{"formula": "BaCaMgTe3", "sg": "Pnma", "xc": "r2SCAN meta-GGA", "density [g/cm³]": 4.57, "energy above competing phases [meV/atom]": 27, "cohesive energy [eV/atom]": 3.78}
{"formula": "cobalt iron sulfide (CoFe3S4)", "sg": "P-42m, tetragonal", "xc": "r2SCAN meta-GGA", "density [g/cm³]": 3.85, "energy above competing phases [meV/atom]": 37, "cohesive energy [eV/atom]": 4.32}
{"formula": "aluminum tantalum oxide (AlTa2O6)", "sg": "P42/mnm, tetragonal", "xc": "r2SCAN meta-GGA", "density [g/cm³]": 8.36, "energy above competing phases [meV/atom]": 34, "cohesive energy [eV/atom]": 7.13}
{"formula": "beta-BiFeO3", "sg": "Pnma, orthorhombic", "xc": "r2SCAN+U", "density [g/cm³]": 8.64, "energy above competing phases [meV/atom]": 23, "experiment": "BiFeO3 (R3c): density = 8.37 g/cm³"}